Relaxed structures from a DFT study of one CO molecule in amorphous GeS2

They can include metastable forms, forms that only their symmetry keeps from distorting, and reference structures, such as a clean host or a free molecule. Many lattices were held, and may come from another functional. Learned potentials proposed many of the starting structures, and made any amorphous part.

A cell of the film with one added CO (1 C, 34 Ge, 1 O and 68 S atoms), relaxed in r2SCAN+rVV10:
104
Lattice="13.7177 0.3392 -0.3942 0.3244 13.7285 0.0822 -0.3886 0.0841 14.7193" pbc="T T T"
Ge 4.31 10.219 -0.025
S 13.063 2.558 0.148
S 10.04 8.087 0.11
S 12.757 10.093 0.078
S 2.169 10.746 0.238
Ge 4.935 7.479 0.405
S 2.882 6.559 0.614
S 6.857 6.406 0.731
S 10.312 4.493 0.905
Ge 8.661 13.226 0.939
Ge 8.627 3.089 1.215
S 13.02 6.649 1.289
S 9.372 11.214 1.345
S 2.498 0.434 1.412
S 9.925 1.077 1.412
S 4.475 3.47 1.43
Ge 11.877 8.579 1.369
S 6.475 0.476 1.616
S 5.129 9.211 1.793
S 13.249 13.035 2.136
Ge 0.429 1.068 2.306
Ge 3.375 5.204 2.285
S 11.166 3.934 2.676
S 7.608 3.687 3.092
Ge 11.606 13.822 3.284
S 1.617 4.357 3.379
S 9.283 6.84 3.35
S 11.777 9.306 3.476
Ge 0.374 6.187 3.637
S 4.858 6.168 3.666
Ge 6.377 0.296 3.822
Ge 9.428 4.706 3.915
S 4.557 1.519 4.147
S 1.56 8.021 4.119
S 6.155 11.891 4.168
S 10.468 12.152 4.203
S 11.85 1.721 4.621
Ge 11.039 7.502 4.554
S 12.725 6.086 4.967
Ge 3.53 7.416 4.999
S 8.033 1.107 5.091
S 3.891 9.673 5.331
Ge 9.424 13.045 5.955
S 9.657 4.389 6.106
S 6.803 6.855 6.226
S 0.195 12.059 6.244
Ge 4.614 1.762 6.346
Ge 12.368 0.42 6.371
Ge 6.216 11.855 6.373
S 10.182 8.076 6.531
S 2.457 2.205 6.643
S 6.085 3.428 6.8
S 3.296 6.233 6.885
Ge 8.842 6.323 6.943
S 8.315 11.422 7.013
S 4.904 10.125 7.063
Ge 5.369 5.49 7.307
S 10.821 13.652 7.55
S 5.837 13.77 7.559
S 13.31 1.688 7.94
Ge 0.942 11.538 8.285
Ge 1.81 1.041 8.432
S 1.47 9.381 8.39
S 2.797 12.67 8.73
S 13.418 5.005 9.004
S 10.374 3.148 9.12
S 9.049 6.307 9.156
S 5.357 5.893 9.507
S 12.027 8.428 9.516
S 13.139 11.949 9.544
S 2.681 2.296 10.03
Ge 0.031 9.482 10.108
Ge 7.368 5.229 10.202
S 7.133 3.008 10.4
Ge 12.049 3.897 10.376
Ge 13.038 6.669 10.437
S 9.452 13.722 10.483
Ge 9.194 2.205 10.739
O 5.685 13.018 10.828
C 5.998 11.934 10.96
S 12.969 2.036 11.182
S 1.328 7.023 11.578
S 11.673 5.563 11.828
Ge 2.322 1.621 12.147
S 0.932 8.982 12.084
S 7.88 6.204 12.168
S 9.601 10.684 12.258
Ge 9.808 12.895 12.52
S 1.692 13.373 12.548
S 4.506 5.181 12.715
S 9.886 2.813 12.76
S 4.344 1.638 13.116
Ge 11.82 1.726 13.095
Ge 11.287 9.024 13.076
S 1.516 3.43 13.219
S 4.346 8.676 13.213
S 11.792 13.244 13.416
S 7.919 13.595 13.495
Ge 6.505 5.232 13.622
Ge 3.594 3.555 13.968
S 6.945 3.088 14.142
Ge 8.148 10.052 14.238
S 4.749 12.265 14.207
Ge 2.591 12.873 14.547

A cell of the film with one added CO (1 C, 34 Ge, 1 O and 68 S atoms), relaxed in r2SCAN+rVV10:
104
Lattice="13.7177 0.3392 -0.3942 0.3244 13.7285 0.0822 -0.3886 0.0841 14.7193" pbc="T T T"
S 10.089 8.061 0.035
S 12.8 10.086 0.04
S 13.046 2.528 0.112
Ge 4.952 7.492 0.336
S 2.191 10.776 0.285
S 6.883 6.429 0.649
S 2.911 6.564 0.595
S 10.306 4.473 0.824
Ge 8.644 13.192 0.888
Ge 8.625 3.069 1.153
S 13.068 6.627 1.225
Ge 11.911 8.551 1.299
S 9.384 11.193 1.301
S 2.522 0.46 1.381
S 9.907 1.049 1.357
S 4.522 3.475 1.378
S 6.445 0.42 1.564
S 5.192 9.24 1.698
S 13.261 13.034 2.098
Ge 3.424 5.198 2.246
Ge 0.441 1.067 2.274
S 11.176 3.919 2.588
S 7.619 3.679 3.034
Ge 11.606 13.819 3.23
S 1.672 4.348 3.345
S 9.309 6.827 3.281
S 11.808 9.286 3.406
Ge 0.412 6.169 3.577
S 4.917 6.192 3.591
Ge 6.358 0.269 3.773
Ge 9.45 4.692 3.842
S 4.55 1.504 4.123
S 1.592 8.005 4.07
S 6.128 11.871 4.149
S 10.49 12.141 4.161
S 11.82 1.748 4.547
Ge 11.071 7.484 4.48
S 12.751 6.061 4.896
Ge 3.573 7.405 4.933
S 8.018 1.083 5.03
S 3.894 9.659 5.316
Ge 9.424 13.035 5.897
S 9.698 4.368 6.032
S 6.859 6.821 6.135
S 0.18 12.141 6.2
Ge 12.339 0.489 6.325
Ge 4.63 1.735 6.326
Ge 6.222 11.838 6.354
S 10.219 8.06 6.457
S 2.479 2.207 6.628
S 6.128 3.382 6.777
S 3.348 6.169 6.781
Ge 8.892 6.301 6.874
S 4.915 10.103 7.043
S 8.332 11.402 6.957
Ge 5.428 5.461 7.221
S 10.792 13.701 7.493
S 5.828 13.74 7.556
S 13.286 1.77 7.881
S 1.331 9.425 8.323
Ge 0.863 11.591 8.251
Ge 1.776 1.066 8.414
S 2.729 12.687 8.749
S 10.372 3.104 9.069
S 9.118 6.274 9.087
S 13.343 5.186 9.197
S 5.461 5.928 9.409
S 11.87 8.464 9.483
S 13.045 11.988 9.496
Ge 13.599 9.844 9.644
O 2.377 6.98 9.808
S 2.593 2.346 10.018
Ge 7.431 5.214 10.141
C 2.503 5.967 10.317
S 7.136 3.004 10.358
Ge 11.957 3.925 10.393
S 9.4 13.682 10.424
Ge 9.18 2.157 10.68
Ge 12.713 6.774 10.663
S 12.951 2.091 11.167
S 11.364 5.495 11.88
Ge 2.249 1.663 12.136
S 7.873 6.214 12.107
S 0.603 9.266 12.138
S 9.578 10.673 12.224
S 0.549 7.236 12.493
Ge 9.777 12.879 12.469
S 1.602 13.422 12.564
S 9.842 2.729 12.723
S 4.521 5.178 12.655
Ge 11.354 9.074 12.998
S 4.296 1.645 13.057
Ge 11.803 1.692 13.063
S 4.263 8.671 13.144
S 1.499 3.479 13.239
S 11.78 13.208 13.339
S 7.889 13.572 13.449
Ge 6.515 5.225 13.563
Ge 3.598 3.573 13.925
S 4.718 12.273 14.043
S 6.931 3.076 14.087
Ge 8.165 10.004 14.207
Ge 2.589 12.893 14.517
Ge 3.92 10.319 14.621

A cell of the film with one added CO (1 C, 34 Ge, 1 O and 68 S atoms), relaxed in r2SCAN+rVV10:
104
Lattice="13.7177 0.3392 -0.3942 0.3244 13.7285 0.0822 -0.3886 0.0841 14.7193" pbc="T T T"
S 10.034 7.995 0.092
S 12.748 10.013 0.062
S 13.091 2.468 0.155
S 2.171 10.767 0.2
Ge 4.965 7.473 0.392
S 2.931 6.517 0.609
S 6.882 6.393 0.744
S 10.348 4.376 0.93
Ge 8.701 13.147 0.972
Ge 8.651 2.987 1.234
S 13.046 6.553 1.236
Ge 11.88 8.472 1.33
S 9.401 11.131 1.377
S 2.555 0.393 1.458
S 9.96 0.977 1.471
S 4.557 3.454 1.458
S 6.501 0.376 1.648
S 5.131 9.228 1.754
S 13.304 12.93 2.131
Ge 0.458 0.985 2.317
Ge 3.437 5.18 2.293
S 11.191 3.823 2.705
S 7.629 3.594 3.109
S 9.295 6.739 3.347
Ge 11.688 13.687 3.334
S 1.679 4.294 3.353
S 11.79 9.198 3.429
Ge 0.406 6.103 3.581
S 4.905 6.163 3.678
Ge 6.441 0.228 3.861
Ge 9.449 4.61 3.93
S 1.624 7.944 3.961
S 4.632 1.47 4.193
S 6.194 11.832 4.218
S 10.572 12.02 4.277
Ge 11.06 7.404 4.526
S 11.963 1.575 4.669
S 12.747 5.966 4.893
Ge 3.543 7.385 4.998
S 8.132 1.014 5.106
S 3.84 9.652 5.379
Ge 9.501 12.945 6
S 9.679 4.311 6.122
S 6.834 6.817 6.234
O 13.155 9.201 6.281
Ge 4.678 1.72 6.393
Ge 6.253 11.808 6.422
S 10.242 7.974 6.526
S 0.436 12.013 6.501
Ge 12.797 14.053 6.545
S 2.518 2.182 6.665
S 6.132 3.402 6.83
S 3.309 6.2 6.886
Ge 8.868 6.254 6.945
C 0.263 8.094 6.862
S 4.867 10.116 7.095
S 8.352 11.344 7.057
Ge 5.388 5.465 7.312
S 10.909 13.519 7.605
S 5.925 13.737 7.604
S 13.334 1.729 7.961
Ge 1.842 1.166 8.527
Ge 1.126 11.625 8.608
S 13.306 5.047 8.93
S 1.869 9.557 8.96
S 2.904 12.861 9.044
S 10.345 3.086 9.124
S 9.067 6.266 9.16
S 5.375 5.882 9.511
S 12.145 8.536 9.512
S 13.218 12 9.765
S 2.591 2.507 10.113
Ge 7.38 5.205 10.217
S 7.121 2.989 10.439
Ge 11.998 3.919 10.353
Ge 13.014 6.687 10.405
Ge 0.142 9.544 10.394
S 9.381 13.683 10.496
Ge 9.175 2.161 10.76
S 12.994 2.107 11.188
S 1.301 6.953 11.632
S 11.627 5.602 11.792
Ge 2.278 1.71 12.2
S 7.912 6.174 12.182
S 9.59 10.634 12.262
S 0.845 8.817 12.385
Ge 9.807 12.846 12.52
S 1.639 13.463 12.602
S 4.554 5.158 12.73
S 9.898 2.769 12.771
S 4.32 1.637 13.127
Ge 11.84 1.69 13.08
Ge 11.271 8.958 13.052
S 4.36 8.648 13.188
S 1.531 3.496 13.34
S 11.823 13.196 13.345
S 7.94 13.544 13.535
Ge 6.547 5.2 13.646
Ge 3.633 3.561 14.012
S 4.748 12.249 14.099
S 6.966 3.044 14.156
Ge 8.158 9.986 14.271
Ge 2.621 12.893 14.54
Ge 3.917 10.297 14.638

A cell of the film (34 Ge and 68 S atoms), relaxed in r2SCAN+rVV10:
102
Lattice="13.7177 0.3392 -0.3942 0.3244 13.7285 0.0822 -0.3886 0.0841 14.7193" pbc="T T T"
Ge 4.325 10.222 -0.053
S 10.049 8.082 0.118
S 12.767 10.091 0.096
S 13.069 2.549 0.153
S 2.187 10.744 0.239
Ge 4.948 7.484 0.409
S 2.892 6.57 0.628
S 6.864 6.401 0.737
S 10.31 4.487 0.903
Ge 8.656 13.215 0.941
Ge 8.628 3.081 1.214
S 13.025 6.646 1.301
S 2.521 0.418 1.415
S 9.92 1.068 1.413
S 4.476 3.47 1.437
Ge 11.881 8.575 1.381
S 9.379 11.209 1.354
S 6.46 0.446 1.617
S 5.159 9.233 1.772
S 13.26 13.034 2.138
Ge 0.451 1.062 2.306
Ge 3.385 5.208 2.293
S 11.165 3.93 2.675
S 7.608 3.681 3.091
Ge 11.616 13.823 3.284
S 1.628 4.362 3.389
S 9.284 6.835 3.354
S 11.779 9.3 3.489
Ge 0.38 6.187 3.649
S 4.867 6.176 3.671
Ge 6.381 0.287 3.827
Ge 9.427 4.7 3.916
S 1.562 8.023 4.139
S 4.563 1.509 4.165
S 6.162 11.885 4.189
S 10.48 12.153 4.207
S 11.856 1.726 4.617
Ge 11.042 7.493 4.561
S 12.728 6.077 4.974
Ge 3.539 7.418 5.005
S 8.037 1.103 5.092
S 3.925 9.674 5.309
Ge 9.432 13.045 5.957
S 9.658 4.383 6.107
S 6.807 6.859 6.239
S 0.218 12.078 6.24
Ge 12.377 0.428 6.368
Ge 4.633 1.757 6.365
Ge 6.227 11.855 6.395
S 10.183 8.068 6.536
S 2.477 2.212 6.656
S 6.099 3.435 6.796
S 3.304 6.242 6.894
Ge 8.846 6.316 6.949
S 8.33 11.42 7.021
S 4.892 10.135 7.067
Ge 5.375 5.492 7.316
S 10.831 13.657 7.548
S 5.854 13.768 7.589
S 13.314 1.704 7.933
Ge 0.957 11.549 8.281
Ge 1.812 1.053 8.441
S 1.482 9.389 8.376
S 2.806 12.685 8.749
S 13.407 5.006 8.992
S 10.367 3.14 9.118
S 9.051 6.299 9.162
S 5.36 5.891 9.516
S 12.032 8.434 9.498
S 13.145 11.952 9.531
S 2.662 2.315 10.045
Ge 0.038 9.486 10.089
Ge 7.37 5.224 10.21
S 7.132 3.004 10.405
Ge 12.039 3.902 10.369
Ge 13.035 6.672 10.423
S 9.439 13.716 10.484
Ge 9.192 2.198 10.742
S 12.965 2.049 11.183
S 1.329 7.023 11.56
S 11.671 5.572 11.818
S 0.942 8.984 12.063
Ge 2.292 1.641 12.161
S 7.883 6.196 12.177
S 9.61 10.677 12.27
Ge 9.802 12.891 12.521
S 1.653 13.398 12.568
S 4.509 5.179 12.721
S 9.883 2.81 12.762
S 4.321 1.639 13.119
Ge 11.819 1.727 13.098
Ge 11.303 9.024 13.091
S 1.508 3.457 13.235
S 4.349 8.659 13.205
S 11.787 13.245 13.415
S 7.908 13.578 13.496
Ge 6.507 5.225 13.628
Ge 3.589 3.561 13.977
S 6.939 3.078 14.146
S 4.746 12.262 14.119
Ge 8.154 10.045 14.252
Ge 2.601 12.871 14.536
